Calculations on a one-layer AlGaSeTe2 sheet isostructural with α-In2Se3, atomic layers Te-Al-Se-Ga-Te counted from the bottom (polar form: fourfold metal down, structure: reversed, fourfold metal up, lattice of the polar form) with r2SCAN+rVV10 (remark: not checked against measurements; the polar form is unstable) yield an electrostatic potential step (vacuum above minus below) of 1.453 V.
With rev-vdW-DF2, we obtain for a vertical heterostructure of one ZrS2 monolayer on one polar α-In2Se3-type Ga2Se3 monolayer (1×1-on-1×1 heterostructure, misfit strain in the polar layer, its tetrahedral side in contact, its dipole directed toward ZrS2) (remark: not checked against measurements; rough, as the gap is nearly or fully closed) an electrostatic potential step (vacuum above minus below) of 0.349 V.